First-principles data

| Compound | Case | Theory | Remark | Classical electron-capture energy barrier from the crossing of the configuration-coordinate curves, initial charge +2 [eV] |
|---|---|---|---|---|
| monoclinic gallium oxide | N atom occupying an O lattice site, O site with Ga coordination number 3 and average bond distance 1.91 Å, supercell moment 1 μB for charge +2, 0 μB for charge +1, metastable atomic arrangement for charge +1 | r2SCAN meta-GGA | such barriers missed their lab check, and real ones can be far lower | 0.02 |